* Sn2Sb2O5 (space group P-3m1): LDA cell volume per atom 15 Å³ per atom